Computed values

Formula & Symmetry & System & Method & E(ε) − E(0) [meV per atom] & Half-trace of the in-plane stress tensor (compression negative) [GPa] \\
\hline
InGa4AlN6 & Cm & (010) plane strained biaxially by +1% & GFN1-xTB (tight binding) & 1.528 & 1.798 \\
wurtzite BN & - & +3% biaxial strain in (0001), no Poisson relaxation & PET-MAD-S 1.6 (machine-learned potential) & 31.69 & 27.02 \\